Simulation summary

PBE+D3 predicts that the (110) surface plane of B2 AuMg (13.8 Å thin film) has a work function φ of 4.1 eV.

PET-MAD-S 1.6 (machine-learned potential) predicts that Be4Te3Se (P-43m, cubic) has a V/N of 21 Å3/atom.